Simulation summary

With HSE06, we obtain for Hf3ZrSe5Te3 [P3m1, no. 156] an electronic DOS in a window of about ±0.4 eV centered on the Fermi energy of 0.161 states/eV per atom.
Calculations on LaPb3 [R-3m] with PBEsol (remark: doubtful) yield an electronic DOS in a window of about ±0.4 eV centered on the Fermi energy of 0.670 states/eV per atom.
Calculations on Sc4Ta4Sn3Ge [I4mm] with PBEsol yield an electronic DOS in a window of about ±0.4 eV centered on the Fermi energy of 0.738 states/eV per atom.
Calculations on W4Nb7Mo [I4/mmm, no. 139] (lattice fixed to that of Ta4Nb7Mo) with HSE06 yield an electronic DOS in a window of about ±0.4 eV centered on the Fermi energy of 0.764 states/eV per atom.
Calculations on Fe8Co2GaSn [I4/mmm] with HSE06 (remark: doubtful: it relaxed to a cell whose proportions differ from the given one's by over 8%) yield an electronic DOS in a window of about ±0.4 eV centered on the Fermi energy of 0.336 states/eV per atom, a spin polarization around the Fermi energy of -32.39 % and a largest local magnetic moment (spin contribution) of 3.244 μB.
Calculations on BaCa3Zn4Ge4 [C2/m, no. 12] with HSE06 yield an electronic DOS in a window of about ±0.4 eV centered on the Fermi energy of 0.140 states/eV per atom and an energy relative to the composition-weighted average of BaZnGe and CaZnGe in their P63/mmc forms of 14.59 meV atom⁻¹.
Calculations on HfZrTi2Ta4Ge4 [Amm2] (at 8 GPa) with optB86b-vdW yield an electronic DOS in a window of about ±0.4 eV centered on the Fermi energy of 0.545 states/eV per atom.
With PBEsol, we obtain for Zn3PtSn8 [Pm-3m, no. 221] (remark: doubtful) an electronic DOS in a window of about ±0.4 eV centered on the Fermi energy of 0.495 states/eV per atom.
With PBEsol, we obtain for NiAs-type IrSn [P63/mmc, no. 194] an electronic DOS in a window of about ±0.4 eV centered on the Fermi energy of 0.458 states/eV per atom.
With MS2, we obtain for Ba2CuAgGe6 [Amm2, no. 38] an electronic DOS in a window of about ±0.4 eV centered on the Fermi energy of 0.270 states/eV per atom.
Calculations on Ce4Mn4SiGe3 [I4mm, no. 107] (at 10 gigapascals) with r2SCAN (remark: doubtful: two programs disagree under PBEsol) yield an electronic DOS in a window of about ±0.4 eV centered on the Fermi energy of 1.507 states/eV per atom.
Calculations on TiZr5N6 [P4/mmm, no. 123] with OFR2 yield an electronic DOS in a window of about ±0.4 eV centered on the Fermi energy of 0.362 states/eV per atom.
With r²SCAN+rVV10, we obtain for Cs2PdCuCl6 [I4/mmm] an electronic DOS in a window of about ±0.4 eV centered on the Fermi energy of 0.263 states/eV per atom.
Calculations on CsSbN [C2/m, no. 12] with HSEsol (remark: doubtful: the cells may differ in a second way, such as a distortion that only some of them made, so their differences needn't come from the stated change) yield an electronic DOS in a window of about ±0.4 eV centered on the Fermi energy of 0.441 states/eV per atom.
Calculations on Cu2Au2Ag [C2/c, no. 15] with BEEF-vdW yield an electronic DOS in a window of about ±0.4 eV centered on the Fermi energy of 0.278 states/eV per atom and an energy relative to the composition-weighted average of Au4Ag and Cu4Ag in their Immm forms of -15.19 meV atom⁻¹.
With PBEsol, we obtain for Ca2La2Zn [Cmcm, no. 63] an electronic DOS in a window of about ±0.4 eV centered on the Fermi energy of 1.208 states/eV per atom, a highest Γ-point phonon frequency of the simulation cell of 171.9 cm-1 and an energy relative to the composition-weighted average of Ca4Zn and La4Zn in their I4/mmm forms of 61.85 meV atom⁻¹.
With PBEsol, we obtain for TiNi3 [Fmmm] (remark: doubtful: it relaxed to a cell whose proportions differ from the given one's by over 8%) an electronic DOS in a window of about ±0.4 eV centered on the Fermi energy of 0.965 states/eV per atom and a highest Γ-point phonon frequency of the simulation cell of 282.7 cm-1.
With BEEF-vdW, we obtain for Mg6La4LiAg [Fmm2, no. 42] an electronic DOS in a window of about ±0.4 eV centered on the Fermi energy of 0.915 states/eV per atom.
With LDA, we obtain for Ag3Au3O4 [R-3m] an electronic DOS in a window of about ±0.4 eV centered on the Fermi energy of 0.471 states/eV per atom and an energy relative to the composition-weighted average of Au3O2 and Ag3O2 in their R-3m forms of -1.833 meV atom⁻¹.
Calculations on Ta5TiCN5 [P3m1, no. 156] with r²SCAN+SOC yield an electronic DOS in a window of about ±0.4 eV centered on the Fermi energy of 0.412 states/eV per atom.
Calculations on BaRhGe3 [Fmm2] with r2SCAN yield an electronic DOS in a window of about ±0.4 eV centered on the Fermi energy of 0.417 states/eV per atom.
With HSE06, we obtain for In5N2PAs2 [Imm2] an electronic DOS in a window of about ±0.4 eV centered on the Fermi energy of 0.023 states/eV per atom.
With r²SCAN+D3(BJ), we obtain for Zr3PtSe8 [P-3m1, no. 164] (at 3 gigapascals) an electronic DOS in a window of about ±0.4 eV centered on the Fermi energy of 0.148 states/eV per atom.
Calculations on Au6P3Te2Se [Cm, no. 8] with r2SCAN yield an electronic DOS in a window of about ±0.4 eV centered on the Fermi energy of 0.363 states/eV per atom.